r2SCAN gives Nb₈V [I4/mmm] a DOS within ~0.2 eV of EF of 1.430 states/eV per atom.
EV93 predicts that Mg₃Hg₃Se₄Te₂ [P3m1] (remark: doubtful: the gap is so narrow that the bands may be crossed or inverted) has a theoretical minimum direct band gap of 0.048 eV.
r2SCAN+rVV10 gives SrMnTeO₆ [P312] a magnetic moment of 0.33 Bohr magnetons per atom.
PBEsol+DMFT gives Co₂Pt₅Ni₃ [C2/m] a theoretical energy gap of 0.00 eV.
TPSS predicts that W₂Au [I4/mmm] has a DOS within ~0.2 eV of EF of 0.671 states/eV per atom and a ⟨vF⟩ of 5.288 10⁵ m/s.
WC gives HfPdCu [I4mm] a theoretical energy gap of 0.00 eV.
LDA predicts that SnP2O6F2 [P-3] has an average electron effective mass of 0.97 m_e.
r2SCAN gives Li₂CuSbS₄ [Pc] (ε_biax = -2% in the (001) plane) a median energy of optical transitions of 5.258 eV, an E(ε) − E(0) of 3.882 meV per atom and an average in-plane stress (σxx + σyy)/2 (tensile > 0) of -1.487 GPa.
r2SCAN gives MgPbSn₂Te₄ [Imma] (Imma chemical order, 62% hetero-pairs) a volumetric mass density of 6.418 g/cm^3, an average nearest-neighbor distance of 3.114 Å, an a-axis length of 8.953 Å, a unit cell dimension b of 12.65 Å and a cell parameter along the c axis of 8.952 Å.
r2SCAN gives SrZn₂Te₃ [P3̄m1] an E_f of -0.72 eV per atom.
PET-OMat-S (machine-learned potential) gives Hg6S4SeTe [P3m1] (-2% uniaxial strain along [11-20]) an E(ε) − E(0) of 1.395 meV per atom and a uniaxial stress σ (positive in tension) of -0.753 GPa.
PBEsol predicts that Be₃HgS₄ [P4̄3m] has a static dielectric constant of 9.8.